Simulation summary

Crystal, Functional, Shear modulus [GPa], Young's modulus [GPa], Poisson ratio, Density [g/cm³], Hydrostatic bulk modulus [GPa], Universal anisotropy index
B2 PrMg, r²SCAN, 23.0, 57.3, 0.25, 4.54, 37.6, 2.3